Calculated properties

Cmcm SnSe(010) on I4/mmm XeF2(101), fit 2 by r²SCAN+rVV10 with HSE06 band edges => valence band offset E<sub>v</sub>(SnSe) − E<sub>v</sub>(XeF<sub>2</sub>) 2.00 eV, conduction band offset E<sub>c</sub>(SnSe) − E<sub>c</sub>(XeF<sub>2</sub>) -1.39 eV
P-4m2 AlInAs2(100) [zincblende (110)] on Cmcm Gd3NbO7(100) by r²SCAN+rVV10 with HSE06 band edges (remark: 4f levels left out) => valence band offset E<sub>v</sub>(AlInAs<sub>2</sub>) − E<sub>v</sub>(Gd<sub>3</sub>NbO<sub>7</sub>) 2.22 eV, conduction band offset E<sub>c</sub>(AlInAs<sub>2</sub>) − E<sub>c</sub>(Gd<sub>3</sub>NbO<sub>7</sub>) -0.640 eV
KErS<sub>2</sub>(10-14) on a cubic CdSe(110) substrate by r²SCAN+rVV10 with HSE06 band edges (remark: 4f levels left out) => valence band offset E<sub>v</sub>(KErS<sub>2</sub>) − E<sub>v</sub>(CdSe) -0.413 eV, conduction band offset E<sub>c</sub>(KErS<sub>2</sub>) − E<sub>c</sub>(CdSe) 1.40 eV
AlP(100) on a SrO(100) substrate by r²SCAN+rVV10 with HSE06 band edges => valence band offset E<sub>v</sub>(AlP) − E<sub>v</sub>(SrO) 2.32 eV, conduction band offset E<sub>c</sub>(AlP) − E<sub>c</sub>(SrO) -0.185 eV
KCl(110) on a Cu<sub>2</sub>GeSe<sub>3</sub>(010) substrate by r²SCAN+rVV10 with HSE06 band edges => valence band offset E<sub>v</sub>(KCl) − E<sub>v</sub>(Cu<sub>2</sub>GeSe<sub>3</sub>) -3.10 eV, conduction band offset E<sub>c</sub>(KCl) − E<sub>c</sub>(Cu<sub>2</sub>GeSe<sub>3</sub>) 3.01 eV
GaSb(110) on a NaMgF<sub>3</sub>(001) substrate by r²SCAN+rVV10 with HSE06 band edges => valence band offset E<sub>v</sub>(GaSb) − E<sub>v</sub>(NaMgF<sub>3</sub>) 6.30 eV, conduction band offset E<sub>c</sub>(GaSb) − E<sub>c</sub>(NaMgF<sub>3</sub>) -2.70 eV
Sr<sub>4</sub>P<sub>2</sub>O(101) on a CdZnTe<sub>2</sub>(001) [zincblende (100)] substrate, lattice match 2 by r²SCAN+rVV10 with HSE06 band edges => valence band offset E<sub>v</sub>(Sr<sub>4</sub>P<sub>2</sub>O) − E<sub>v</sub>(CdZnTe<sub>2</sub>) 0.146 eV, conduction band offset E<sub>c</sub>(Sr<sub>4</sub>P<sub>2</sub>O) − E<sub>c</sub>(CdZnTe<sub>2</sub>) 0.522 eV
Sc<sub>2</sub>O<sub>3</sub>(100) on a K<sub>2</sub>SnCl<sub>6</sub>(100) substrate by r²SCAN+rVV10 with HSE06 band edges => valence band offset E<sub>v</sub>(Sc<sub>2</sub>O<sub>3</sub>) − E<sub>v</sub>(K<sub>2</sub>SnCl<sub>6</sub>) 1.38 eV, conduction band offset E<sub>c</sub>(Sc<sub>2</sub>O<sub>3</sub>) − E<sub>c</sub>(K<sub>2</sub>SnCl<sub>6</sub>) 3.37 eV
BaAgSb(10-10) on a cubic GaN(110) substrate by r²SCAN+rVV10 with HSE06 band edges => valence band offset E<sub>v</sub>(BaAgSb) − E<sub>v</sub>(GaN) 2.74 eV, conduction band offset E<sub>c</sub>(BaAgSb) − E<sub>c</sub>(GaN) 0.0945 eV
MgO(100) on a MgRh<sub>2</sub>O<sub>4</sub>(100) substrate by r²SCAN+rVV10 with HSE06 band edges => valence band offset E<sub>v</sub>(MgO) − E<sub>v</sub>(MgRh<sub>2</sub>O<sub>4</sub>) -0.541 eV, conduction band offset E<sub>c</sub>(MgO) − E<sub>c</sub>(MgRh<sub>2</sub>O<sub>4</sub>) 3.03 eV
K<sub>3</sub>OI(110) on a La<sub>2</sub>Zr<sub>2</sub>O<sub>7</sub>(110) substrate by r²SCAN+rVV10 with HSE06 band edges => valence band offset E<sub>v</sub>(K<sub>3</sub>OI) − E<sub>v</sub>(La<sub>2</sub>Zr<sub>2</sub>O<sub>7</sub>) 3.00 eV, conduction band offset E<sub>c</sub>(K<sub>3</sub>OI) − E<sub>c</sub>(La<sub>2</sub>Zr<sub>2</sub>O<sub>7</sub>) -0.193 eV
CaMg<sub>2</sub>As<sub>2</sub>(10-11) on a BaSnO<sub>3</sub>(100) substrate by r²SCAN+rVV10 with HSE06 band edges => valence band offset E<sub>v</sub>(CaMg<sub>2</sub>As<sub>2</sub>) − E<sub>v</sub>(BaSnO<sub>3</sub>) 2.70 eV, conduction band offset E<sub>c</sub>(CaMg<sub>2</sub>As<sub>2</sub>) − E<sub>c</sub>(BaSnO<sub>3</sub>) 1.96 eV
CoO(100) on a BaSnO<sub>3</sub>(100) substrate by r²SCAN+rVV10 with HSE06 band edges => valence band offset E<sub>v</sub>(CoO) − E<sub>v</sub>(BaSnO<sub>3</sub>) 1.65 eV, conduction band offset E<sub>c</sub>(CoO) − E<sub>c</sub>(BaSnO<sub>3</sub>) 2.68 eV
AlInAs<sub>2</sub>(100) [zincblende (110)] on a SrV<sub>2</sub>O<sub>6</sub>(001) substrate by r²SCAN+rVV10 with HSE06 band edges => valence band offset E<sub>v</sub>(AlInAs<sub>2</sub>) − E<sub>v</sub>(SrV<sub>2</sub>O<sub>6</sub>) 3.59 eV, conduction band offset E<sub>c</sub>(AlInAs<sub>2</sub>) − E<sub>c</sub>(SrV<sub>2</sub>O<sub>6</sub>) 0.780 eV
P4/nmm BaHBr(001) on F-43m InP(110) by r²SCAN+rVV10 with HSE06 band edges => valence band offset E<sub>v</sub>(BaHBr) − E<sub>v</sub>(InP) -1.12 eV, conduction band offset E<sub>c</sub>(BaHBr) − E<sub>c</sub>(InP) 1.58 eV
AlP(110) on a Ba<sub>4</sub>Ta<sub>2</sub>O<sub>9</sub>(0001) substrate by r²SCAN+rVV10 with HSE06 band edges => valence band offset E<sub>v</sub>(AlP) − E<sub>v</sub>(Ba<sub>4</sub>Ta<sub>2</sub>O<sub>9</sub>) 0.707 eV, conduction band offset E<sub>c</sub>(AlP) − E<sub>c</sub>(Ba<sub>4</sub>Ta<sub>2</sub>O<sub>9</sub>) -2.63 eV
SnSe(100) [Pnma] on a hexagonal CdS(10-10) substrate by r²SCAN+rVV10 with HSE06 band edges => valence band offset E<sub>v</sub>(SnSe) − E<sub>v</sub>(CdS) 1.27 eV, conduction band offset E<sub>c</sub>(SnSe) − E<sub>c</sub>(CdS) 0.0588 eV
FeGa<sub>3</sub>(001) on an InAs(100) substrate by r²SCAN+rVV10 with HSE06 band edges => valence band offset E<sub>v</sub>(FeGa<sub>3</sub>) − E<sub>v</sub>(InAs) 0.00494 eV, conduction band offset E<sub>c</sub>(FeGa<sub>3</sub>) − E<sub>c</sub>(InAs) 0.635 eV
SnO(001) on an InP(100) substrate by r²SCAN+rVV10 with HSE06 band edges => valence band offset E<sub>v</sub>(SnO) − E<sub>v</sub>(InP) 0.711 eV, conduction band offset E<sub>c</sub>(SnO) − E<sub>c</sub>(InP) -0.429 eV
tetragonal BaTiO<sub>3</sub>(110) on a Sc<sub>2</sub>Se<sub>3</sub>(001) substrate by r²SCAN+rVV10 with HSE06 band edges => valence band offset E<sub>v</sub>(BaTiO<sub>3</sub>) − E<sub>v</sub>(Sc<sub>2</sub>Se<sub>3</sub>) -2.14 eV, conduction band offset E<sub>c</sub>(BaTiO<sub>3</sub>) − E<sub>c</sub>(Sc<sub>2</sub>Se<sub>3</sub>) -0.100 eV
TlI(001) on a BeTe(110) substrate by r²SCAN+rVV10 with HSE06 band edges => valence band offset E<sub>v</sub>(TlI) − E<sub>v</sub>(BeTe) -1.28 eV, conduction band offset E<sub>c</sub>(TlI) − E<sub>c</sub>(BeTe) -1.42 eV
ferroelectric orthorhombic HfO<sub>2</sub>(110) on a Lu<sub>2</sub>O<sub>3</sub>(110) substrate by r²SCAN+rVV10 with HSE06 band edges => valence band offset E<sub>v</sub>(HfO<sub>2</sub>) − E<sub>v</sub>(Lu<sub>2</sub>O<sub>3</sub>) 0.0609 eV, conduction band offset E<sub>c</sub>(HfO<sub>2</sub>) − E<sub>c</sub>(Lu<sub>2</sub>O<sub>3</sub>) 0.386 eV
R-3m NiCl2(0001) on P63/mmc WSe2(0001) by r²SCAN+rVV10 with HSE06 band edges => valence band offset E<sub>v</sub>(NiCl<sub>2</sub>) − E<sub>v</sub>(WSe<sub>2</sub>) -2.92 eV, conduction band offset E<sub>c</sub>(NiCl<sub>2</sub>) − E<sub>c</sub>(WSe<sub>2</sub>) -0.101 eV
XeF<sub>4</sub>(10-2) on a cubic GaN(110) substrate by r²SCAN+rVV10 with HSE06 band edges => valence band offset E<sub>v</sub>(XeF<sub>4</sub>) − E<sub>v</sub>(GaN) -1.11 eV, conduction band offset E<sub>c</sub>(XeF<sub>4</sub>) − E<sub>c</sub>(GaN) 0.536 eV
hexagonal MoS<sub>2</sub>(0001) on a ZrSe<sub>2</sub>(0001) substrate by r²SCAN+rVV10 with HSE06 band edges => valence band offset E<sub>v</sub>(MoS<sub>2</sub>) − E<sub>v</sub>(ZrSe<sub>2</sub>) 0.0144 eV, conduction band offset E<sub>c</sub>(MoS<sub>2</sub>) − E<sub>c</sub>(ZrSe<sub>2</sub>) 0.615 eV
CsBr(100) on a Sb<sub>2</sub>Se<sub>3</sub>(100) substrate by r²SCAN+rVV10 with HSE06 band edges => valence band offset E<sub>v</sub>(CsBr) − E<sub>v</sub>(Sb<sub>2</sub>Se<sub>3</sub>) 0.844 eV, conduction band offset E<sub>c</sub>(CsBr) − E<sub>c</sub>(Sb<sub>2</sub>Se<sub>3</sub>) 5.07 eV
AgAlO<sub>2</sub>(10-10) on a CuGaSe<sub>2</sub>(101) substrate by r²SCAN+rVV10 with HSE06 band edges => valence band offset E<sub>v</sub>(AgAlO<sub>2</sub>) − E<sub>v</sub>(CuGaSe<sub>2</sub>) -1.72 eV, conduction band offset E<sub>c</sub>(AgAlO<sub>2</sub>) − E<sub>c</sub>(CuGaSe<sub>2</sub>) -0.203 eV
trigonal SiO<sub>2</sub>(01-11) on a GaAsO<sub>4</sub>(01-12) substrate by r²SCAN+rVV10 with HSE06 band edges => valence band offset E<sub>v</sub>(SiO<sub>2</sub>) − E<sub>v</sub>(GaAsO<sub>4</sub>) 0.118 eV, conduction band offset E<sub>c</sub>(SiO<sub>2</sub>) − E<sub>c</sub>(GaAsO<sub>4</sub>) 2.67 eV
Y<sub>2</sub>SiO<sub>5</sub>(20-1) on a CuGaS<sub>2</sub>(110) substrate by r²SCAN+rVV10 with HSE06 band edges => valence band offset E<sub>v</sub>(Y<sub>2</sub>SiO<sub>5</sub>) − E<sub>v</sub>(CuGaS<sub>2</sub>) -2.95 eV, conduction band offset E<sub>c</sub>(Y<sub>2</sub>SiO<sub>5</sub>) − E<sub>c</sub>(CuGaS<sub>2</sub>) 1.43 eV
InGaN<sub>2</sub>(010) [wurtzite (10-10)] on a WSe<sub>2</sub>(0001) substrate by r²SCAN+rVV10 with HSE06 band edges => valence band offset E<sub>v</sub>(InGaN<sub>2</sub>) − E<sub>v</sub>(WSe<sub>2</sub>) -0.721 eV, conduction band offset E<sub>c</sub>(InGaN<sub>2</sub>) − E<sub>c</sub>(WSe<sub>2</sub>) -0.542 eV
LaYO<sub>3</sub>(100) on an Ag<sub>2</sub>SeO<sub>4</sub>(011) substrate by r²SCAN+rVV10 with HSE06 band edges => valence band offset E<sub>v</sub>(LaYO<sub>3</sub>) − E<sub>v</sub>(Ag<sub>2</sub>SeO<sub>4</sub>) 0.379 eV, conduction band offset E<sub>c</sub>(LaYO<sub>3</sub>) − E<sub>c</sub>(Ag<sub>2</sub>SeO<sub>4</sub>) 4.70 eV
cubic ZnS(110) on a GdScO<sub>3</sub>(100) substrate by r²SCAN+rVV10 with HSE06 band edges (remark: 4f levels left out) => valence band offset E<sub>v</sub>(ZnS) − E<sub>v</sub>(GdScO<sub>3</sub>) 1.61 eV, conduction band offset E<sub>c</sub>(ZnS) − E<sub>c</sub>(GdScO<sub>3</sub>) -1.26 eV